Computed values

Crystal, Symmetry, Theory, Result
K2MgH4, I4/mmm, r2SCAN meta-GGA, K RMS displacement per axis at 298 K 0.129 Å; Mg RMS displacement per axis at 298 K 0.105 Å; H RMS displacement per axis at 298 K 0.172 Å
MgPtSi, "Pnma, no. 62", r2SCAN meta-GGA, Mg RMS displacement per axis at 298 K 0.100 Å; Pt RMS displacement per axis at 298 K 0.090 Å; Si RMS displacement per axis at 298 K 0.086 Å
MgGe(BO3)2, "R-3, no. 148", r2SCAN meta-GGA, Mg RMS displacement per axis at 298 K 0.070 Å; Ge RMS displacement per axis at 298 K 0.052 Å; B RMS displacement per axis at 298 K 0.062 Å; O RMS displacement per axis at 298 K 0.065 Å
Tb2SnS5, "Pbam, no. 55", r2SCAN meta-GGA, Tb RMS displacement per axis at 298 K 0.082 Å; Sn RMS displacement per axis at 298 K 0.079 Å; S RMS displacement per axis at 298 K 0.082 Å
ZrNi4Zn, "F-43m, no. 216", r2SCAN meta-GGA, Zr RMS displacement per axis at 298 K 0.071 Å; Ni RMS displacement per axis at 298 K 0.077 Å; Zn RMS displacement per axis at 298 K 0.090 Å
BaY2O4, Fd-3m, r2SCAN meta-GGA, Ba RMS displacement per axis at 298 K 0.086 Å; Y RMS displacement per axis at 298 K 0.074 Å; O RMS displacement per axis at 298 K 0.089 Å
double perovskite Sr2InSbO6, -, r2SCAN meta-GGA, Sr RMS displacement per axis at 298 K 0.083 Å; In RMS displacement per axis at 298 K 0.059 Å; Sb RMS displacement per axis at 298 K 0.053 Å; O RMS displacement per axis at 298 K 0.089 Å
HfMnSi, "Pnma, no. 62", r2SCAN meta-GGA, Hf RMS displacement per axis at 298 K 0.058 Å; Mn RMS displacement per axis at 298 K 0.064 Å; Si RMS displacement per axis at 298 K 0.065 Å
LaPN2, "C2/c, no. 15", r2SCAN meta-GGA, La RMS displacement per axis at 298 K 0.084 Å; P RMS displacement per axis at 298 K 0.105 Å; N RMS displacement per axis at 298 K 0.102 Å
B20 NiSi, P213, r2SCAN meta-GGA, Ni RMS displacement per axis at 298 K 0.080 Å; Si RMS displacement per axis at 298 K 0.075 Å
Ca2Ti7O16, "R-3, no. 148", r2SCAN meta-GGA, Ca RMS displacement per axis at 298 K 0.074 Å; Ti RMS displacement per axis at 298 K 0.066 Å; O RMS displacement per axis at 298 K 0.073 Å
SrNb8O14, "Pbam, no. 55", r2SCAN meta-GGA, Sr RMS displacement per axis at 298 K 0.119 Å; Nb RMS displacement per axis at 298 K 0.053 Å; O RMS displacement per axis at 298 K 0.074 Å
NiCoCr4S8, "F-43m, no. 216", r2SCAN meta-GGA, Ni RMS displacement per axis at 298 K 0.084 Å; Co RMS displacement per axis at 298 K 0.080 Å; Cr RMS displacement per axis at 298 K 0.077 Å; S RMS displacement per axis at 298 K 0.080 Å
BaPdIrO6, P312, r2SCAN meta-GGA, Ba RMS displacement per axis at 298 K 0.097 Å; Pd RMS displacement per axis at 298 K 0.072 Å; Ir RMS displacement per axis at 298 K 0.072 Å; O RMS displacement per axis at 298 K 0.099 Å
BaSrSiS4, "P21/m, no. 11", r2SCAN+rVV10, Ba RMS displacement per axis at 298 K 0.116 Å; Sr RMS displacement per axis at 298 K 0.128 Å; Si RMS displacement per axis at 298 K 0.102 Å; S RMS displacement per axis at 298 K 0.127 Å
CuPdO2, "Pmna, no. 53", r2SCAN meta-GGA, Cu RMS displacement per axis at 298 K 0.079 Å; Pd RMS displacement per axis at 298 K 0.069 Å; O RMS displacement per axis at 298 K 0.079 Å
Ca2InSbO6, "P21/c, no. 14", r2SCAN meta-GGA, Ca RMS displacement per axis at 298 K 0.082 Å; In RMS displacement per axis at 298 K 0.061 Å; Sb RMS displacement per axis at 298 K 0.053 Å; O RMS displacement per axis at 298 K 0.084 Å
La3MgAlS7, "P63, no. 173", r2SCAN meta-GGA, La RMS displacement per axis at 298 K 0.092 Å; Mg RMS displacement per axis at 298 K 0.093 Å; Al RMS displacement per axis at 298 K 0.091 Å; S RMS displacement per axis at 298 K 0.093 Å
NaVO2, C2/m, r2SCAN+U, Na RMS displacement per axis at 298 K 0.087 Å; V RMS displacement per axis at 298 K 0.060 Å; O RMS displacement per axis at 298 K 0.070 Å
trigonal potassium lithium sulfate, -, r2SCAN meta-GGA, K RMS displacement per axis at 298 K 0.140 Å; Li RMS displacement per axis at 298 K 0.129 Å; S RMS displacement per axis at 298 K 0.104 Å; O RMS displacement per axis at 298 K 0.165 Å
Mo5B3, "I4/mcm, no. 140", r2SCAN meta-GGA, Mo RMS displacement per axis at 298 K 0.051 Å; B RMS displacement per axis at 298 K 0.068 Å
TmOI (thulium oxyiodide), "P4/nmm, no. 129", r2SCAN+rVV10, Tm RMS displacement per axis at 298 K 0.079 Å; O RMS displacement per axis at 298 K 0.083 Å; I RMS displacement per axis at 298 K 0.114 Å
Tb3GaO6, "Cmc21, no. 36", r2SCAN meta-GGA, Tb RMS displacement per axis at 298 K 0.064 Å; Ga RMS displacement per axis at 298 K 0.066 Å; O RMS displacement per axis at 298 K 0.076 Å
apatite-type SVAP, -, r2SCAN meta-GGA, Sr RMS displacement per axis at 298 K 0.095 Å; V RMS displacement per axis at 298 K 0.078 Å; O RMS displacement per axis at 298 K 0.119 Å; F RMS displacement per axis at 298 K 0.145 Å
CdIn2GeAs4, "I-42m, no. 121", r2SCAN+rVV10, Cd RMS displacement per axis at 298 K 0.128 Å; In RMS displacement per axis at 298 K 0.111 Å; Ge RMS displacement per axis at 298 K 0.095 Å; As RMS displacement per axis at 298 K 0.102 Å
TiCoBi, "F-43m, no. 216", r2SCAN meta-GGA, Ti RMS displacement per axis at 298 K 0.074 Å; Co RMS displacement per axis at 298 K 0.071 Å; Bi RMS displacement per axis at 298 K 0.068 Å
Sc3SnB, "Pm-3m, no. 221", r2SCAN meta-GGA, Sc RMS displacement per axis at 298 K 0.080 Å; Sn RMS displacement per axis at 298 K 0.083 Å; B RMS displacement per axis at 298 K 0.070 Å
BaMgMnS3, "Cmcm, no. 63", r2SCAN meta-GGA, Ba RMS displacement per axis at 298 K 0.114 Å; Mg RMS displacement per axis at 298 K 0.117 Å; Mn RMS displacement per axis at 298 K 0.100 Å; S RMS displacement per axis at 298 K 0.102 Å
BaSnF6 (barium hexafluorostannate), "R-3, no. 148", r2SCAN meta-GGA, Ba RMS displacement per axis at 298 K 0.100 Å; Sn RMS displacement per axis at 298 K 0.088 Å; F RMS displacement per axis at 298 K 0.126 Å
Ba2NiZrS5, "Cmc21, no. 36", r2SCAN+rVV10, Ba RMS displacement per axis at 298 K 0.106 Å; Ni RMS displacement per axis at 298 K 0.114 Å; Zr RMS displacement per axis at 298 K 0.101 Å; S RMS displacement per axis at 298 K 0.106 Å
Li2UBr6, "C2/m, no. 12", r2SCAN+U, Li RMS displacement per axis at 298 K 0.230 Å; U RMS displacement per axis at 298 K 0.135 Å; Br RMS displacement per axis at 298 K 0.179 Å
orthorhombic platinum monogermanide, -, r2SCAN meta-GGA, Pt RMS displacement per axis at 298 K 0.079 Å; Ge RMS displacement per axis at 298 K 0.076 Å